Simulation summary

Formula; Space group; Theory; Calculated minimum direct band gap [eV]; observed
monoclinic Y₂O₃; -; r²SCAN+D3(BJ); 4.779; Y2O3 (Ia-3): band gap 5.5 eV
tetragonal Ca1 Mg2 N1 Sb1; P4/mmm, no. 123; SCAN+rVV10; 0.318; -
PbCdTe2; Pmc21; B3LYP; 2.475; -
hexagonal As4 I1 K1 O6; P6/mmm, no. 191; HSE06; 4.133; -